First-principles data

rutile SnO2 [P42/mnm], +2% biaxial strain in the (001) plane / DFT (PBE) / elastic strain energy: 7.338 meV/atom / average in-plane stress (tensile positive): 4.384 GPa
In4Sb3P [P-43m, no. 215], under uniaxial strain of +1.5% in the [110] direction / MACE-MPA-0+D3(BJ) (machine-learned potential) / elastic strain energy: 1.071 meV/atom / uniaxial tensile stress (negative in compression): 0.699 GPa
ZrTi3O8 [Cmmm], -0.8% biaxial strain in the (010) plane / rigid-ion Morse (force field) / elastic strain energy: 2.649 meV/atom / average in-plane stress (tensile positive): -4.888 GPa
GeSi13 [Cm], -4.5% biaxial strain in the (001) plane, other dimensions held / DFT (PBEsol) / elastic strain energy: 62.94 meV/atom / average in-plane stress (tensile positive): -12.04 GPa
orthorhombic Ni4B3, (010) biaxial strain, ε_∥ = +1.6%, ε_⊥ = 0 / PET-OMAD-S (machine-learned potential) / elastic strain energy: 7.096 meV/atom / average in-plane stress (tensile positive): 8.332 GPa
PbSnSSe [R3m], -0.8% biaxial strain in the (0001) plane / LAK (remark: doubtful: it relaxed to a cell whose proportions differ from the given one's by over 8%) / elastic strain energy: 0.714 meV/atom / average in-plane stress (tensile positive): -0.475 GPa
wolfram (W), biaxial ε_∥ = +1%, (001) plane / DFT (PBE) (remark: doubtful) / elastic strain energy: 5.223 meV/atom
Co3Pt2Ni3 [Pm, no. 6], under uniaxial strain of +3% in the [010] direction / EAM (force field) / elastic strain energy: 4.485 meV/atom / uniaxial tensile stress (negative in compression): 3.857 GPa
rock-salt LiCl [Fm-3m], +2.4% biaxial strain in the (110) plane, other dimensions held / DFT (PBE) / elastic strain energy: 4.541 meV/atom / average in-plane stress (tensile positive): 1.685 GPa
Ga3AlN3Sb [P3m1, no. 156], biaxial ε_∥ = +1%, (0001) plane / rev-vdW-DF2 / elastic strain energy: 2.706 meV/atom / average in-plane stress (tensile positive): 2.861 GPa
CoPt3Ni2 [C2/m, no. 12], biaxial ε_∥ = -1.5%, (001) plane / SevenNet-l3i5 (machine-learned potential) / elastic strain energy: 4.660 meV/atom / average in-plane stress (tensile positive): -3.755 GPa
B5P3As2 [R3m, no. 160], under uniaxial strain of +3% in the [0001] direction, other dimensions fixed / PET-OMAD-S (machine-learned potential) / elastic strain energy: 11.51 meV/atom / uniaxial tensile stress (negative in compression): 9.586 GPa
ZrSeTe, sheet, +2% uniaxial strain in its plane, at right angles to a shortest lattice vector / PET-MAD-S 1.6 (machine-learned potential) / elastic strain energy: 3.049 meV/atom / 2D uniaxial stress σ (positive in tension): 1.100 N/m
SnPb2S3 [I4/mmm], +0.75% uniaxial strain along [001] / DFT (PBE) / elastic strain energy: 0.542 meV/atom / uniaxial tensile stress (negative in compression): 0.866 GPa
kesterite-type copper nickel tin selenide, biaxial ε_∥ = +0.5%, (110) plane / PET-OMat-S (machine-learned potential) / elastic strain energy: 0.288 meV/atom / average in-plane stress (tensile positive): 0.421 GPa
LaYO3 [P3m1], +2.4% biaxial strain in the (0001) plane, other dimensions held / PET-OMat-S (machine-learned potential) / elastic strain energy: 17.08 meV/atom / average in-plane stress (tensile positive): 7.030 GPa